[DFT (PBEsol)] Σ51 (551)[1-10] symmetric tilt grain boundary in fcc Cu, strained perpendicular to the boundary plane at 0 K, in-plane lattice constants frozen, 48-site cell, smallest lateral dimension 2.5 Å, interboundary distance 12 Å (remark: not checked against measurements; the boundary rearranged before its highest stress; too small to tell from the scatter between runs): change in the ideal tensile strength from the perfect crystal's (that being pulled the same way in its smallest cell) = -9.4 %